Computed values

Compound, Space group, Case, Functional, Conduction-band effective mass [mₑ]
Br4CN2S3, Pna2_1, pressurized to 2 GPa, rVV10, 3.53